Simulation summary

rev-vdW-DF2//r²SCAN+rVV10 gives a neutral P atom on As's site in clean GaAs(001)-c(4×4)β, strained by −3.0% in its plane (surface supercell of 1.20 nm²) (remark: r2SCAN+rVV10 missed its lab check) a segregation energy from the eighth atomic layer to the top atomic layer (negative if favourable) of 0.47 eV, a segregation energy from the eighth atomic layer to the second atomic layer (a fourfold site next to two anions) (negative if favourable) of 0.12 eV, a segregation energy from the eighth atomic layer to the second atomic layer (a threefold site next to one anion) (negative if favourable) of 0.30 eV, a segregation energy from the eighth atomic layer to the fourth atomic layer (negative if favourable) of -0.08 eV and a segregation energy from the eighth atomic layer to the sixth atomic layer (negative if favourable) of 0.01 eV.